First-principles data

crystal	system	theory	fluorine–aluminum interatomic distance for the additional bond joining the reactants [Å]	MBO(F–Al) for the additional bond between reactants 1 and 2	Hirshfeld fragment charge (first reactant) [e]	net spin population on the first reactant fragment
reactant complex (RC) for the ligand-exchange reaction IrH$_{3}$F$_{3}$ + AlH$_{3}$ → IrH$_{4}$F$_{2}$ + AlH$_{2}$F in the gas phase	quartet electronic state	ωB97X-D3(BJ)	1.82	0.62	-0.09	2.03